## Ca$_{6}$Pd$_{5}$Ag (010) (Cmmm, No. 65), film 22.3 angstroms in thickness
DFT (PBEsol) results
computed band gap: 0.00 eV

## SrCaSCl2 (P2/m)
vdW-DF-C09 results
computed band gap: 3.54 eV

## Ge2STe (Cc), neutral Li interstitial, 32-atom cell
HSE06 hybrid DFT results
computed largest energy gap near the Fermi level: 0.590 eV
computed energy of the lowest unoccupied state relative to the highest occupied state: 0.000 eV

## Ge2Si (Cm), Ga substituting for Si (site 2 of 4), 12.5% Ga
HSE06 hybrid DFT results
computed largest energy gap near the Fermi level: 0.528 eV
computed energy of the lowest unoccupied state relative to the highest occupied state: 0.000 eV